First-principles data

r2SCAN gives AgV6O15F (Amm2, no. 38) a calculated gap between filled and empty bands at the mesh's k-points, which can be wider than the band gap (0 if under 0.1 eV) of 0.31 eV.

PBE+U gives EuFe6In6 (Immm) a calculated gap between filled and empty bands at the mesh's k-points, which can be wider than the band gap (0 if under 0.1 eV) of 0.00 eV.

PBE+U predicts that Ba2CoMnO5 (Ima2) has a calculated gap between filled and empty bands at the mesh's k-points, which can be wider than the band gap (0 if under 0.1 eV) of 0.46 eV.

PBE+U gives Ni5CrO8 (R-3m, no. 166) a calculated gap between filled and empty bands at the mesh's k-points, which can be wider than the band gap (0 if under 0.1 eV) of 0.00 eV.

r2SCAN predicts that CaVBO4 (Ccc2) has a calculated gap between filled and empty bands at the mesh's k-points, which can be wider than the band gap (0 if under 0.1 eV) of 0.70 eV.

PBE predicts that Ge3CoAs3 (P21, no. 4) has a calculated gap between filled and empty bands at the mesh's k-points, which can be wider than the band gap (0 if under 0.1 eV) of 0.61 eV.

r2SCAN gives LiMnVF6 (P321, no. 150) a calculated gap between filled and empty bands at the mesh's k-points, which can be wider than the band gap (0 if under 0.1 eV) of 1.13 eV.

PBE+U predicts that Bi2Fe4O9 (P21/c, no. 14) has a calculated gap between filled and empty bands at the mesh's k-points, which can be wider than the band gap (0 if under 0.1 eV) of 2.61 eV.